According to revTPSS, GaMn3N [R-3m] has a density of 7.65 g/cm^3 and an electronic density of states at the Fermi level N(E_F) of 0.55 per eV per atom.
At the r²SCAN level, SrPdSi [P213] shows a volume per atom of 23.2 Å³/atom.
According to the study of adsorption in HSE06+D4 (starting from r2SCAN's structures), Be3SrO4 (10-11) [P-62c] has an E_ads of NH3 (HSE06+D4) of -1.87 eV.
According to r²SCAN, Si-I has a net spin moment of 0.00 μ_B/atom.